[N12] MgLaPt2P2 (P-3m1): elastic modulus C33 = 79.54 GPa, elastic modulus C44 = 33.80 GPa, ν (Hill average) = 0.362, v_L (polycrystal) = 3.917 km/s, S-wave velocity of the polycrystalline material = 1.823 km/s, Debye temperature (elastic) = 234.4 K
[HSE06] LaPt5Al2 (I4/mmm): elastic modulus C33 = 226.1 GPa, elastic modulus C44 = 58.89 GPa, ν (Hill average) = 0.365, v_L (polycrystal) = 3.989 km/s, S-wave velocity of the polycrystalline material = 1.837 km/s, Debye temperature (elastic) = 241.9 K
[PBEsol] Ta2NbRu2Cu (P4mm): elastic modulus C33 = 260.7 GPa, elastic modulus C44 = 78.31 GPa, Drude plasma energy ħω_p averaged over directions = 4.712 eV, ab-plane unscreened plasma frequency = 5.505 eV, direction-averaged ρλ = 10.38 10⁻¹⁶ Ω m², ρλ figure of merit for basal-plane transport = 7.574 10⁻¹⁶ Ω m²
[r2SCAN] FeCoNi (I4mm): elastic modulus C33 = 297.5 GPa, elastic modulus C44 = 71.87 GPa, highest spin moment of any atom = 2.951 Bohr magnetons